Computed values

Compound	Space group	System	Theory	Remark	Result
SnGaAlCd3O8	#8	-1% biaxial strain in the (010) plane	PBE	-	energy difference ΔE with respect to the unstrained lattice 1.871 meV atom⁻¹; average in-plane stress (tensile positive) -2.137 GPa
paraelectric NbLiO3	-	+0.5% biaxial strain in the (11-20) plane	PET-OMat-S (machine-learned potential)	-	energy difference ΔE with respect to the unstrained lattice 0.520 meV atom⁻¹; average in-plane stress (tensile positive) 1.480 GPa
zinc-blende ZnSe	#216	+1.5% biaxial strain in the (001) plane	PBE	-	energy difference ΔE with respect to the unstrained lattice 2.454 meV atom⁻¹; average in-plane stress (tensile positive) 0.979 GPa
Mo4S4SeTe3	Cm	+1.6% biaxial strain in the (100) plane	PBE+D3(BJ)	-	energy difference ΔE with respect to the unstrained lattice 6.603 meV atom⁻¹; average in-plane stress (tensile positive) 3.318 GPa
B31 NiSi	-	-1.2% biaxial strain in the (001) plane	SevenNet-l3i5 (machine-learned potential)	-	energy difference ΔE with respect to the unstrained lattice 2.339 meV atom⁻¹; average in-plane stress (tensile positive) -2.598 GPa
zinc-blende SiGe	F-43m	-0.8% biaxial strain in the (110) plane	WC	-	energy difference ΔE with respect to the unstrained lattice 1.663 meV atom⁻¹; average in-plane stress (tensile positive) -1.512 GPa
AlIn2Sb2As	#156	+2.4% biaxial strain in the (0001) plane	PBEsol	-	energy difference ΔE with respect to the unstrained lattice 10.18 meV atom⁻¹; average in-plane stress (tensile positive) 2.341 GPa
CuAu-ordered Ga2PAs	P-4m2	+1% uniaxial strain along [001], other dimensions held	PBE	-	energy difference ΔE with respect to the unstrained lattice 0.733 meV atom⁻¹; uniaxial tensile stress (negative in compression) 1.108 GPa
Ni2FeCr	#47	+1.6% biaxial strain in the (001) plane, other dimensions held	SevenNet-l3i5 (machine-learned potential)	-	energy difference ΔE with respect to the unstrained lattice 9.036 meV atom⁻¹; average in-plane stress (tensile positive) 7.970 GPa
cubic TiBaO3	-	-4.5% biaxial strain in the (110) plane, other dimensions held	rigid-ion Morse (force field)	-	energy difference ΔE with respect to the unstrained lattice 73.80 meV atom⁻¹; average in-plane stress (tensile positive) -22.90 GPa
ScInAlGaO6	R3	-2.25% biaxial strain in the (0001) plane, other dimensions held	PBEsol	-	energy difference ΔE with respect to the unstrained lattice 18.54 meV atom⁻¹
SnPbCsI5	#69	-0.5% uniaxial strain along [010]	PET-OMAD-S (machine-learned potential)	-	energy difference ΔE with respect to the unstrained lattice 0.094 meV atom⁻¹; uniaxial tensile stress (negative in compression) -0.155 GPa
Ti2NF2Cl	#47	-3% uniaxial strain along [010], other dimensions held	PET-OMAD-S (machine-learned potential)	-	energy difference ΔE with respect to the unstrained lattice 13.34 meV atom⁻¹; uniaxial tensile stress (negative in compression) -10.87 GPa
Na2K2OI2	#139	+5.4% shear strain between [100] and [001]	r2SCAN+rVV10	-	energy difference ΔE with respect to the unstrained lattice 1.722 meV atom⁻¹; shear component of the stress tensor 0.344 GPa
PtRu5	#187	+0.75% biaxial strain in the (0001) plane	PET-OMAD-S (machine-learned potential)	-	energy difference ΔE with respect to the unstrained lattice 2.707 meV atom⁻¹; average in-plane stress (tensile positive) 4.146 GPa
ordered Sn0.5Ge0.5	#156	-2% biaxial strain in the (0001) plane	PET-OMAD-S (machine-learned potential)	-	energy difference ΔE with respect to the unstrained lattice 6.418 meV atom⁻¹; average in-plane stress (tensile positive) -1.875 GPa
Co2Fe3	#12	+2% biaxial strain in the (010) plane, other dimensions held	PBE	doubtful	energy difference ΔE with respect to the unstrained lattice 10.65 meV atom⁻¹
Sb2S3	-	2D sheet, +4.8% uniaxial strain along a shortest lattice vector, other dimensions held	PBE	-	energy difference ΔE with respect to the unstrained lattice 13.88 meV atom⁻¹; uniaxial membrane stress (negative in compression) 3.398 N/m
cubic perovskite SnBaO3	-	-1.5% uniaxial strain along [001]	PBE	-	energy difference ΔE with respect to the unstrained lattice 2.430 meV atom⁻¹; uniaxial tensile stress (negative in compression) -3.485 GPa
GaAl2AsSb2	P3m1	-0.75% biaxial strain in the (0001) plane	r²SCAN	-	energy difference ΔE with respect to the unstrained lattice 1.473 meV atom⁻¹; average in-plane stress (tensile positive) -1.058 GPa
Co3Ni2Si10	Immm	-3% biaxial strain in the (100) plane, other dimensions held	SevenNet-l3i5 (machine-learned potential)	-	energy difference ΔE with respect to the unstrained lattice 31.54 meV atom⁻¹; average in-plane stress (tensile positive) -14.27 GPa
rock-salt AlN	-	-1.6% biaxial strain in the (111) plane	MEAM (force field)	-	energy difference ΔE with respect to the unstrained lattice 10.26 meV atom⁻¹; average in-plane stress (tensile positive) -12.52 GPa
RbBr	#221	+6.75% shear strain between [001] and [110]	r²SCAN	-	energy difference ΔE with respect to the unstrained lattice 3.934 meV atom⁻¹; shear component of the stress tensor 0.537 GPa
zinc-blende CdTe	#216	+2% biaxial strain in the (111) plane	r²SCAN	-	energy difference ΔE with respect to the unstrained lattice 5.753 meV atom⁻¹; average in-plane stress (tensile positive) 1.382 GPa